When AgCuZnSnSe4 (space group I-4) is calculated with r2SCAN + SOC (remark: The undoped crystal's own electrons and holes change the coefficient by 10 μV/K or more up to 10¹⁸ per cm³ at 300 K, up to 10¹⁹ at 600 K and up to 10²⁰ at 900 K, and the second set's often at heavier doping and lower temperature too. Those values, of which some even have their sign reversed, hang on the gap, and on giving electrons and holes the same relaxation time. r2SCAN usually makes a gap too narrow. HSE06 gives these bands a gap of 0.75 eV), the undoped Seebeck coefficient (a, 300 K) is -162 μV/K, the undoped Seebeck coefficient (a, 600 K) is -103 μV/K, the undoped Seebeck coefficient (a, 900 K) is -99 μV/K, the undoped Seebeck coefficient (c, 300 K) is -149 μV/K, the undoped Seebeck coefficient (c, 600 K) is -91 μV/K and the undoped Seebeck coefficient (c, 900 K) is -67 μV/K.
We ran r2SCAN + SOC on monoclinic AuSb2S2 (space group #11) (remark: The undoped crystal's own electrons and holes change the coefficient by 10 μV/K or more up to 10²¹ per cm³ at 300 K, up to 10²¹ at 600 K and up to 10²¹ at 900 K, and the second set's often at heavier doping and lower temperature too. Those values hang on the overlap, and on giving electrons and holes the same relaxation time. r2SCAN can close a real gap. HSE06 gives these bands no gap) and found that its undoped Seebeck coefficient (300 K) is 4 μV/K, its undoped Seebeck coefficient (600 K) is 5 μV/K and its undoped Seebeck coefficient (900 K) is 6 μV/K.
When Ba2TiSe3S (space group Immm) is calculated with r2SCAN + SOC (remark: The undoped crystal's own electrons and holes change the coefficient by 10 μV/K or more up to 10²⁰ per cm³ at 300 K, up to 10²⁰ at 600 K and up to 10²¹ at 900 K, and the second set's often at heavier doping and lower temperature too. Those values, of which some even have their sign reversed, hang on the gap, and on giving electrons and holes the same relaxation time. r2SCAN usually makes a gap too narrow. HSE06 gives these bands a gap of 0.36 eV), the undoped Seebeck coefficient (300 K) is -51 μV/K, the undoped Seebeck coefficient (600 K) is -27 μV/K and the undoped Seebeck coefficient (900 K) is -20 μV/K.
When hexagonal TmCuPb (space group #186) is calculated with r2SCAN + SOC (remark: The undoped crystal's own electrons and holes change the coefficient by 10 μV/K or more up to 10²⁰ per cm³ at 300 K, up to 10²¹ at 600 K and up to 10²¹ at 900 K, and the second set's often at heavier doping and lower temperature too. Those values, of which some even have their sign reversed, hang on the overlap, and on giving electrons and holes the same relaxation time. r2SCAN can close a real gap. In the DFT code and without spin-orbit coupling, HSE06 gives these bands no gap), the undoped Seebeck coefficient (a, 300 K) is -14 μV/K, the undoped Seebeck coefficient (a, 600 K) is -26 μV/K, the undoped Seebeck coefficient (a, 900 K) is -34 μV/K, the undoped Seebeck coefficient (c, 300 K) is -14 μV/K, the undoped Seebeck coefficient (c, 600 K) is -25 μV/K and the undoped Seebeck coefficient (c, 900 K) is -30 μV/K.
When trigonal CaCd2Sb2 (space group #164) is calculated with HSE06 + SOC, the undoped Seebeck coefficient (a, 300 K) is -325 μV/K, the undoped Seebeck coefficient (a, 600 K) is -312 μV/K, the undoped Seebeck coefficient (a, 900 K) is -250 μV/K, the undoped Seebeck coefficient (c, 300 K) is 364 μV/K, the undoped Seebeck coefficient (c, 600 K) is 341 μV/K and the undoped Seebeck coefficient (c, 900 K) is 273 μV/K.
When Sn5TeSe4 (space group C2/m) is calculated with HSE06 + SOC, the undoped Seebeck coefficient (300 K) is -65 μV/K, the undoped Seebeck coefficient (600 K) is -19 μV/K and the undoped Seebeck coefficient (900 K) is 2 μV/K.
We ran r2SCAN + SOC on Sr3In5 (space group Cmcm) (remark: The undoped crystal's own electrons and holes change the coefficient by 10 μV/K or more up to 10²¹ per cm³ at 300 K, up to 10²¹ at 600 K and up to 10²¹ at 900 K, and the second set's often at heavier doping and lower temperature too. Those values hang on the overlap, and on giving electrons and holes the same relaxation time. r2SCAN can close a real gap. HSE06 gives these bands no gap) and found that its undoped Seebeck coefficient (c, 300 K) is 15 μV/K, its undoped Seebeck coefficient (c, 600 K) is 28 μV/K and its undoped Seebeck coefficient (c, 900 K) is 38 μV/K.
When monoclinic CuPt2S4 (space group #10) is calculated with r2SCAN + SOC (remark: The undoped crystal's own electrons and holes change the coefficient by 10 μV/K or more up to 10¹⁹ per cm³ at 600 K and up to 10²⁰ at 900 K, and the second set's often at heavier doping and lower temperature too. Those values, of which some even have their sign reversed, hang on the gap, and on giving electrons and holes the same relaxation time. r2SCAN usually makes a gap too narrow. HSE06 gives these bands a gap of 0.98 eV), the undoped Seebeck coefficient (best conducting, 300 K) is 6 μV/K, the undoped Seebeck coefficient (best conducting, 600 K) is 113 μV/K, the undoped Seebeck coefficient (best conducting, 900 K) is 127 μV/K, the undoped Seebeck coefficient (second, 300 K) is -531 μV/K, the undoped Seebeck coefficient (second, 600 K) is -362 μV/K and the undoped Seebeck coefficient (second, 900 K) is -303 μV/K.
When monoclinic SrGe3S4 (space group #6) is calculated with r2SCAN + SOC (remark: The undoped crystal's own electrons and holes change the coefficient by 10 μV/K or more up to 10¹⁸ per cm³ at 900 K, and the second set's often at heavier doping and lower temperature too. Those values hang on the gap, and on giving electrons and holes the same relaxation time. r2SCAN usually makes a gap too narrow. HSE06 gives these bands a gap of 1.19 eV), the undoped Seebeck coefficient (600 K) is -409 μV/K and the undoped Seebeck coefficient (900 K) is -260 μV/K.
We ran HSE06 + SOC on orthorhombic Ag2CdSnTe2Se2 (space group #42) and found that its undoped Seebeck coefficient (300 K) is -328 μV/K, its undoped Seebeck coefficient (600 K) is -182 μV/K and its undoped Seebeck coefficient (900 K) is -128 μV/K.
When monoclinic BaSb2 (space group #11) is calculated with r2SCAN + SOC (remark: The undoped crystal's own electrons and holes change the coefficient by 10 μV/K or more up to 10²⁰ per cm³ at 300 K, up to 10²⁰ at 600 K and up to 10²⁰ at 900 K, and the second set's often at heavier doping and lower temperature too. Those values, of which some even have their sign reversed, hang on the overlap, and on giving electrons and holes the same relaxation time. r2SCAN can close a real gap), the undoped Seebeck coefficient (300 K) is -32 μV/K, the undoped Seebeck coefficient (600 K) is -35 μV/K and the undoped Seebeck coefficient (900 K) is -35 μV/K.
When TiRuIrIn (space group F-43m) is calculated with r2SCAN + SOC (remark: The undoped crystal's own electrons and holes change the coefficient by 10 μV/K or more up to 10²⁰ per cm³ at 300 K, up to 10²⁰ at 600 K and up to 10²⁰ at 900 K, and the second set's often at heavier doping and lower temperature too. Those values, of which some even have their sign reversed, hang on the overlap, and on giving electrons and holes the same relaxation time. HSE06 gives these bands a gap of 0.26 eV), the undoped Seebeck coefficient (300 K) is -28 μV/K, the undoped Seebeck coefficient (600 K) is -9 μV/K and the undoped Seebeck coefficient (900 K) is 9 μV/K.
We ran HSE06 on SmCuPb (space group P63mc) and found that its undoped Seebeck coefficient (300 K) is -13 μV/K, its undoped Seebeck coefficient (600 K) is -22 μV/K and its undoped Seebeck coefficient (900 K) is -27 μV/K.
We ran r2SCAN + SOC on tetragonal Ag2CdSnTe4 (space group #121) (remark: The undoped crystal's own electrons and holes change the coefficient by 10 μV/K or more up to 10¹⁹ per cm³ at 300 K, up to 10¹⁹ at 600 K and up to 10²⁰ at 900 K, and the second set's often at heavier doping and lower temperature too. Those values, of which some even have their sign reversed, hang on the gap, and on giving electrons and holes the same relaxation time. r2SCAN usually makes a gap too narrow. HSE06 gives these bands a gap of 0.38 eV) and found that its undoped Seebeck coefficient (300 K) is -77 μV/K, its undoped Seebeck coefficient (600 K) is -88 μV/K and its undoped Seebeck coefficient (900 K) is -67 μV/K.
We ran r2SCAN + SOC on tetragonal Ag2CdGeTe4 (space group #82) (remark: The undoped crystal's own electrons and holes change the coefficient by 10 μV/K or more up to 10¹⁸ per cm³ at 300 K, up to 10¹⁹ at 600 K and up to 10²⁰ at 900 K, and the second set's often at heavier doping and lower temperature too. Those values, of which some even have their sign reversed, hang on the gap, and on giving electrons and holes the same relaxation time. r2SCAN usually makes a gap too narrow. HSE06 gives these bands a gap of 0.61 eV) and found that its undoped Seebeck coefficient (300 K) is -255 μV/K, its undoped Seebeck coefficient (600 K) is -129 μV/K and its undoped Seebeck coefficient (900 K) is -63 μV/K.
When CoPdP (space group P4/nmm) is calculated with r2SCAN + SOC (remark: The undoped crystal's own electrons and holes change the coefficient by 10 μV/K or more up to 10²¹ per cm³ at 300 K, up to 10²¹ at 600 K and up to 10²¹ at 900 K, and the second set's often at heavier doping and lower temperature too. Those values, of which some even have their sign reversed, hang on the overlap, and on giving electrons and holes the same relaxation time. r2SCAN can close a real gap. HSE06 gives these bands no gap), the undoped Seebeck coefficient (300 K) is -29 μV/K, the undoped Seebeck coefficient (600 K) is -37 μV/K and the undoped Seebeck coefficient (900 K) is -32 μV/K.
When hexagonal SmMgIn (space group #189) is calculated with r2SCAN + SOC (remark: The undoped crystal's own electrons and holes change the coefficient by 10 μV/K or more up to 10²⁰ per cm³ at 300 K, up to 10²¹ at 600 K and up to 10²¹ at 900 K, and the second set's often at heavier doping and lower temperature too. Those values, of which some even have their sign reversed, hang on the overlap, and on giving electrons and holes the same relaxation time. r2SCAN can close a real gap. In the DFT code and without spin-orbit coupling, HSE06 gives these bands no gap), the undoped Seebeck coefficient (300 K) is -15 μV/K, the undoped Seebeck coefficient (600 K) is -26 μV/K and the undoped Seebeck coefficient (900 K) is -24 μV/K.
When orthorhombic SrCaZnBi2 (space group #36) is calculated with r2SCAN + SOC (remark: The undoped crystal's own electrons and holes change the coefficient by 10 μV/K or more up to 10¹⁹ per cm³ at 300 K, up to 10²⁰ at 600 K and up to 10²⁰ at 900 K, and the second set's often at heavier doping and lower temperature too. Those values, of which some even have their sign reversed, hang on the overlap, and on giving electrons and holes the same relaxation time. r2SCAN can close a real gap. HSE06 gives these bands no gap), the undoped Seebeck coefficient (c, 300 K) is 36 μV/K, the undoped Seebeck coefficient (c, 600 K) is 43 μV/K and the undoped Seebeck coefficient (c, 900 K) is 48 μV/K.
When Mg2Ir5AlB2 (space group P4/mbm) is calculated with r2SCAN + SOC (remark: The undoped crystal's own electrons and holes change the coefficient by 10 μV/K or more up to 10²¹ per cm³ at 300 K, up to 10²¹ at 600 K and up to 10²¹ at 900 K, and the second set's often at heavier doping and lower temperature too. Those values hang on the overlap, and on giving electrons and holes the same relaxation time. r2SCAN can close a real gap), the undoped Seebeck coefficient (300 K) is 7 μV/K, the undoped Seebeck coefficient (600 K) is 9 μV/K and the undoped Seebeck coefficient (900 K) is 12 μV/K.
We ran r2SCAN + SOC on orthorhombic CaPdP2O7 (space group #74) (remark: The undoped crystal's own electrons and holes change the coefficient by 10 μV/K or more up to 10¹⁸ per cm³ at 600 K and up to 10¹⁹ at 900 K, and the second set's often at heavier doping and lower temperature too. Those values hang on the gap, and on giving electrons and holes the same relaxation time. r2SCAN usually makes a gap too narrow. HSE06 gives these bands a gap of 2.38 eV) and found that its undoped Seebeck coefficient (a, 600 K) is 652 μV/K, its undoped Seebeck coefficient (a, 900 K) is 470 μV/K, its undoped Seebeck coefficient (b, 600 K) is -789 μV/K, its undoped Seebeck coefficient (b, 900 K) is -573 μV/K, its undoped Seebeck coefficient (c, 600 K) is -763 μV/K and its undoped Seebeck coefficient (c, 900 K) is -546 μV/K.
We ran HSE06 + SOC on monoclinic Ga2Se5 (space group #12) and found that its undoped Seebeck coefficient (900 K) is -443 μV/K.
We ran HSE06 + SOC on orthorhombic SrSnOTe (space group #62) and found that its undoped Seebeck coefficient (900 K) is 68 μV/K.
We ran HSE06 + SOC on BaSrAs6 (space group Cm) and found that its undoped Seebeck coefficient (third, 300 K) is 16 μV/K, its undoped Seebeck coefficient (third, 600 K) is -142 μV/K and its undoped Seebeck coefficient (third, 900 K) is -176 μV/K.
We ran r2SCAN + SOC on orthorhombic BaCu2P4 (space group #70) (remark: The undoped crystal's own electrons and holes change the coefficient by 10 μV/K or more up to 10²¹ per cm³ at 300 K, up to 10²¹ at 600 K and up to 10²¹ at 900 K, and the second set's often at heavier doping and lower temperature too. Those values, of which some even have their sign reversed, hang on the overlap, and on giving electrons and holes the same relaxation time. r2SCAN can close a real gap. HSE06 gives these bands no gap) and found that its undoped Seebeck coefficient (c, 300 K) is -4 μV/K, its undoped Seebeck coefficient (c, 600 K) is -10 μV/K and its undoped Seebeck coefficient (c, 900 K) is -17 μV/K.